First-principles data

Within rVV10, HgCd5S4Se2 [No. 5] is found to have a heat of formation of -0.52 eV per atom.

TiZr2S3H3I3 [No. 8] was studied in HSE06+D3(BJ), where its heat of formation equals -1.27 eV per atom.

Within MS2, TiCu3 [No. 225] (remark: doubtful: it includes the strain energy of another functional's geometry) is found to have a heat of formation of -0.09 eV per atom.

Within RPA@r²SCAN, W3TaTi2 [No. 65] is found to have a heat of formation of 0.09 eV per atom.

Within DFT (PBEsol), Ga2Cu2CaBa [No. 164] is found to have a heat of formation of -0.26 eV per atom.

Within SCAN, Sn4RhIr [No. 123] (remark: doubtful: it includes the strain energy of another functional's geometry) is found to have a heat of formation of -0.38 eV per atom.

Within HSE06+D3(BJ), Hf2S4Br3Cl [P1] is found to have a heat of formation of -1.52 eV per atom.

Zn2SrCl4F2 [No. 12] was studied in r²SCAN+D4, where its heat of formation equals -2.24 eV per atom.

HgRuZr2 [No. 123] was studied in revTPSS (remark: doubtful: it includes the strain energy of another functional's geometry), where its heat of formation equals -0.43 eV per atom.

ZnBa2 [No. 139] was studied in HSE06 hybrid DFT (remark: doubtful: it includes the strain energy of another functional's geometry), where its heat of formation equals -0.13 eV per atom.

Within PET-OMat-S (machine-learned potential), HfZnSb [No. 129] is found to have a heat of formation of -0.30 eV per atom.

SnAgBa [No. 187] was studied in SevenNet-0 (machine-learned potential) (remark: doubtful: it relaxed to a cell whose proportions differ from the given one's by over 8%), where its heat of formation equals -0.56 eV per atom.

Within HSE06 hybrid DFT, Nb2Ta5 [No. 166] is found to have a heat of formation of -0.01 eV per atom.

Within r²SCAN+SOC, TiHfSi [No. 189] is found to have a heat of formation of -0.80 eV per atom.

SnLi2GeS4 [No. 8] was studied in SevenNet-l3i5 (machine-learned potential), where its heat of formation equals -0.78 eV per atom.

Within PET-OMat-S (machine-learned potential), PtCu2 [No. 227] is found to have a heat of formation of -0.05 eV per atom.

Within r²SCAN+rVV10, Co5IrNb2 [No. 38] is found to have a heat of formation of -0.12 eV per atom.

Within vdW-DF3-opt2, SnCaS2 [No. 129] (started as Pmn21) is found to have a heat of formation of -1.44 eV per atom.

La4Au3Ge [Pmm2] was studied in HSE06 hybrid DFT, where its heat of formation equals -0.84 eV per atom.

Within DFT (PBEsol), Ni2ZrSi2 [No. 139] is found to have a heat of formation of -0.90 eV per atom.

HfNbCS [P-6m2] was studied in DFT (PBEsol), where its heat of formation equals -1.20 eV per atom.

Within r2SCAN meta-GGA, InAg2NaCl6 [No. 146] is found to have a heat of formation of -1.23 eV per atom.

Within DFT (PBEsol), C2Si3 [No. 8] is found to have a heat of formation of 0.44 eV per atom.

Within SCAN, FeSi-type SnRh (remark: doubtful: it includes the strain energy of another functional's geometry) is found to have a heat of formation of -0.47 eV per atom.

Pt4SO3 [No. 121] was studied in rSCAN (remark: doubtful: it includes the strain energy of another functional's geometry), where its heat of formation equals -0.45 eV per atom.

Within MACE-MPA-0 (machine-learned potential), MoW2Ta3 [No. 35] is found to have a heat of formation of -0.06 eV per atom.

Within SCAN+rVV10, BaPbBiTaO6 [Cm] is found to have a heat of formation of -2.36 eV per atom.

Bi3Li12Sb [No. 221] was studied in PBEsol+D3(BJ) (remark: doubtful: it includes the strain energy of another functional's geometry), where its heat of formation equals -0.63 eV per atom.

Pt2S2SeTe [No. 156] was studied in r²SCAN+rVV10, where its heat of formation equals -0.41 eV per atom.

Within r2SCAN meta-GGA, Mg2Hg3O5 [I4/mmm] is found to have a heat of formation of -1.17 eV per atom.

Within OFR2, Sn2Cu [No. 225] is found to have a heat of formation of 0.05 eV per atom.

Rh3Ti2Y [No. 123] was studied in DFT-LDA, where its heat of formation equals -0.77 eV per atom.